[MACE-MPA-0 (machine-learned potential)] rhombohedral BiAlO3, Pb(Bi), sublattice concentration 1/8: ΔE_sub = 0.66 eV
[PW91] ordered Ge0.75Si0.25O2 (C2), In(Ge) (site 2 of 2), sublattice concentration 1/6 (remark: doubtful: it includes the strain energy of another functional's geometry): ΔE_sub = 3.13 eV